Compound, Space group, Case, Theory, Remark, Result
SnW2TaSe3S5, P3m1, (0001) in-plane biaxial strain of +2.4%, rev-vdW-DF2, doubtful: it includes the strain energy of another functional's geometry, E(ε) − E(0) 6.207 meV/atom
BiRbO3, Pm-3m, "under uniaxial strain of -2.4% in the [110] direction, other dimensions fixed", PBEsol, -, "E(ε) − E(0) 5.830 meV/atom; σ (uniaxial, tension positive) -4.970 GPa"
MgSn2Cd2S5, Imm2, "+1.6% biaxial strain in the (010) plane, other dimensions held", PET-OMat-S (machine-learned potential), -, E(ε) − E(0) 4.918 meV/atom; half-trace of the in-plane stress tensor (compression negative) 2.132 GPa
ordered Ga0.5Al0.5Sb, P3m1, "under uniaxial strain of +1.5% in the [11-20] direction, other dimensions fixed", PBEsol, -, "E(ε) − E(0) 1.798 meV/atom; σ (uniaxial, tension positive) 1.383 GPa"
ordered SnS1.5Se0.5, Imm2, "under uniaxial strain of +2.4% in the [100] direction, other dimensions fixed", PET-OMAD-S (machine-learned potential), -, "E(ε) − E(0) 3.191 meV/atom; σ (uniaxial, tension positive) 1.767 GPa"
ordered CdSe0.5Te0.5, R3m, (0001) in-plane biaxial strain of +1.5%, PBEsol, -, E(ε) − E(0) 2.969 meV/atom; half-trace of the in-plane stress tensor (compression negative) 1.130 GPa
ZrTa4C5, C2/m, -2.4% biaxial strain in the (001) plane, PET-OMat-S (machine-learned potential), -, E(ε) − E(0) 26.88 meV/atom; half-trace of the in-plane stress tensor (compression negative) -16.09 GPa
ordered WSe1.5Te0.5, P3m1, "under uniaxial strain of -3% in the [11-20] direction, other dimensions fixed", rev-vdW-DF2, -, "E(ε) − E(0) 11.96 meV/atom; σ (uniaxial, tension positive) -6.052 GPa"
alpha-PbO2-type SnO2, -, (010) in-plane biaxial strain of +2%, LDA, -, E(ε) − E(0) 9.127 meV/atom; half-trace of the in-plane stress tensor (compression negative) 6.081 GPa
NiFe, R-3m, -1% uniaxial strain along [11-20], MEAM (force field), -, "E(ε) − E(0) 0.754 meV/atom; σ (uniaxial, tension positive) -2.172 GPa"
cubic Cs3AlF6, Fm-3m, "+1% uniaxial strain along [110], other dimensions held", r²SCAN, -, "E(ε) − E(0) 0.356 meV/atom; σ (uniaxial, tension positive) 0.516 GPa"
SmSI-type HfNCl, -, (0001) in-plane biaxial strain of +2.4%, PBE+D3(BJ), -, E(ε) − E(0) 14.47 meV/atom; half-trace of the in-plane stress tensor (compression negative) 5.445 GPa
RuSbAs, Pmn2_1, (010) in-plane biaxial strain of +2%, PBE, -, E(ε) − E(0) 13.17 meV/atom; half-trace of the in-plane stress tensor (compression negative) 5.257 GPa
ordered Mg0.25Hg0.25Zn0.5S, P3m1, (0001) in-plane biaxial strain of +1.2%, PBE, -, E(ε) − E(0) 1.924 meV/atom; half-trace of the in-plane stress tensor (compression negative) 1.230 GPa
Co6Fe, R-3m, (0001) in-plane biaxial strain of -0.75%, PET-OMat-S (machine-learned potential), -, E(ε) − E(0) 1.543 meV/atom; half-trace of the in-plane stress tensor (compression negative) -3.029 GPa
Rh3W, P6_3/mmc, "under biaxial strain of +2% in the (0001) plane, other dimensions fixed", PBE, doubtful, E(ε) − E(0) 21.11 meV/atom
Zn2MgO3, P3m1, (0001) in-plane biaxial strain of +1.5%, PET-OMat-S (machine-learned potential), -, E(ε) − E(0) 3.484 meV/atom; half-trace of the in-plane stress tensor (compression negative) 2.932 GPa
Mn4Mg3O7, Immm, (100) in-plane biaxial strain of -3.6%, PET-OMat-S (machine-learned potential), -, E(ε) − E(0) 26.18 meV/atom; half-trace of the in-plane stress tensor (compression negative) -11.32 GPa
GaBP2, R3m, uniaxial strain ε = -1% along [0001], PBEsol, -, "E(ε) − E(0) 1.316 meV/atom; σ (uniaxial, tension positive) -2.647 GPa"
In3P2Sb, Imm2, sheared by +6.75% between the [010] and [100] axes, PBEsol, -, E(ε) − E(0) 7.133 meV/atom; shearing stress 1.202 GPa
CdSeMoO6, -, "2D sheet, under an in-plane biaxial strain of +1%", r²SCAN, -, "E(ε) − E(0) 0.863 meV/atom; average in-plane stress σ2D (+ tensile, − compressive) 1.323 N/m"
pre-perovskite TiPbO3, -, (110) in-plane biaxial strain of -2.25%, MACE-MPA-0 (machine-learned potential), -, E(ε) − E(0) 6.998 meV/atom; half-trace of the in-plane stress tensor (compression negative) -3.264 GPa
Sn2Au2CuAg, Cmcm, (001) in-plane biaxial strain of +1.2%, r²SCAN, doubtful, E(ε) − E(0) 2.146 meV/atom
FeRuS4, P2/m, "under biaxial strain of +1.5% in the (010) plane, other dimensions fixed", PBEsol, -, E(ε) − E(0) 7.674 meV/atom; half-trace of the in-plane stress tensor (compression negative) 5.863 GPa